Q: What does r²SCAN give for an O atom (bonded to 3 In and 1 Zn at 2.08 to 2.15 Å) in amorphous In-Ga-Zn oxide (In:Ga:Zn = 5:1:3) (defect-free, quenched sample 4) (remark: such values missed their lab check; a learned potential made the glass)?
A: The oxygen-17 quadrupolar coupling C_Q is 1.69 MHz and the electric field gradient asymmetry parameter is 0.83.

Q: What does r²SCAN with semicore states give for an O atom (bonded to 1 In, 2 Ga and 1 Zn at 1.89 to 2.22 Å) in a-InGaZnO4 obtained at a quenching rate of 3 K ps⁻¹ (defect-free, quenched sample 2) (remark: such values missed their lab check; a learned potential made the glass)?
A: The oxygen-17 quadrupolar coupling C_Q is -1.96 MHz.

Q: What does LAK on r²SCAN geometries give for an O atom (neighbours Ga at 1.81 Å (which has 4 O), Zn at 1.90 Å (5 O), In at 2.23 Å (6 O); 3.4 Å from the defect) at an O vacancy (charge 0; the missing O was bonded to 2 In and 1 Ga; nearest metals In at 1.7 Å, In at 2.3 Å, Ga at 2.4 Å, Ga at 3.1 Å and Zn at 3.5 Å) in amorphous InGaZnO_x (In/Ga/Zn molar ratio 3/1/2) (remark: such values missed their lab check; a learned potential made the glass; it may ionize in a larger cell)?
A: The oxygen-17 quadrupolar coupling C_Q is 3.97 MHz and the electric field gradient asymmetry parameter is 0.33.

Task: estimate the r²SCAN result for an O atom (bonded to 3 In and 1 Ga at 1.87 to 2.34 Å) in amorphous In-Ga-Zn oxide (In:Ga:Zn = 3:1:1) (defect-free, quenched sample 4) (remark: such values missed their lab check; a learned potential made the glass).
Answer: oxygen-17 quadrupolar coupling C_Q 2.61 MHz and electric field gradient asymmetry parameter 0.69

Task: estimate the r²SCAN result for an O atom (bonded to 1 In and 4 Zn; 3.39 Å from the defect) at interstitial H (charge +1; as a hydroxyl; nearest metals Zn at 2.5 Å, Zn at 2.5 Å, Zn at 2.5 Å, Zn at 2.6 Å and Zn at 2.7 Å) in amorphous indium-zinc oxide (1:3 In:Zn) (remark: such values missed their lab check; a learned potential made the glass).
Answer: oxygen-17 quadrupolar coupling C_Q 2.87 MHz and electric field gradient asymmetry parameter 0.42

Task: estimate the LAK on r²SCAN geometries result for an O atom (bonded to 2 In and 2 Ga; to 1 In and 2 Ga without the defect; 3.04 Å from the defect) at an O vacancy holding one H (charge +1; as H on metal; the missing O was bonded to 1 In, 1 Ga and 2 Zn; nearest metals In at 1.9 Å, Zn at 2.0 Å, Zn at 2.1 Å, Ga at 2.2 Å and Ga at 3.6 Å) in amorphous InGaZnO_x (In/Ga/Zn molar ratio 2/1/1) (remark: such values missed their lab check; a learned potential made the glass).
Answer: oxygen-17 quadrupolar coupling C_Q 3.89 MHz

Q: What does r²SCAN with semicore states give for an O atom (bonded to 3 In and 1 Ga at 1.91 to 2.41 Å) in amorphous In-Ga-Zn oxide (In:Ga:Zn = 1:1:2) (defect-free, quenched sample 5) (remark: such values missed their lab check; a learned potential made the glass)?
A: The oxygen-17 quadrupolar coupling C_Q is 1.69 MHz.

Task: estimate the HSE06 on r²SCAN geometries result for an O atom (bonded to 1 In, 1 Ga and 1 Zn; 3.54 Å from the defect) at an O vacancy holding one H (charge -1; as H on metal; the missing O was bonded to 1 Ga and 2 Zn; nearest metals Ga at 1.9 Å, Zn at 2.0 Å, Zn at 2.5 Å, Zn at 3.5 Å and Zn at 3.6 Å) in amorphous InGaZnO_x (In/Ga/Zn molar ratio 1/1/4) (remark: such values missed their lab check; a learned potential made the glass; metals trap two of the electrons, and in HSE06 such forms are almost never as stable as charge +1; includes a lasting rearrangement of the glass).
Answer: oxygen-17 quadrupolar coupling C_Q 5.54 MHz

Task: estimate the LAK on r²SCAN geometries result for an O atom (bonded to 3 Ga; 2.51 Å from the defect) at an O vacancy holding one H (charge +1; as H on metal; the missing O was bonded to 3 Ga; nearest metals Ga at 1.7 Å, Ga at 2.0 Å, Ga at 2.0 Å, Ga at 2.9 Å and Ga at 3.1 Å) in Ga2O3 in the amorphous state (remark: such values missed their lab check; a learned potential made the glass).
Answer: oxygen-17 quadrupolar coupling C_Q 6.47 MHz

Q: What does LAK on r²SCAN geometries give for an O atom (bonded to 4 In at 2.06 to 2.33 Å) in amorphous indium-gallium oxide (3:1 In:Ga) (defect-free, quenched sample 2) (remark: such values missed their lab check; a learned potential made the glass)?
A: The oxygen-17 quadrupolar coupling C_Q is -2.71 MHz.

Task: estimate the r²SCAN result for an O atom (bonded to 1 Ga and 2 Zn; 3.40 Å from the defect) at interstitial H (charge -1; as H on metal; nearest metals Zn at 1.7 Å, Zn at 1.7 Å, Zn at 2.9 Å, Ga at 3.0 Å and Zn at 3.3 Å) in amorphous InGaZnO_x (In/Ga/Zn molar ratio 1/3/6) (remark: such values missed their lab check; a learned potential made the glass; usually not the lowest form at this charge; includes a lasting rearrangement of the glass; the sign means little, as η is near 1).
Answer: oxygen-17 quadrupolar coupling C_Q -4.13 MHz and electric field gradient asymmetry parameter 0.99

Q: What does LAK on r²SCAN geometries give for an O atom (bonded to 1 In, 1 Ga and 2 Zn at 1.84 to 2.34 Å) in amorphous InGaZnO_x (In/Ga/Zn molar ratio 2/1/2) (defect-free, quenched sample 3) (remark: such values missed their lab check; a learned potential made the glass)?
A: The oxygen-17 quadrupolar coupling C_Q is 3.81 MHz.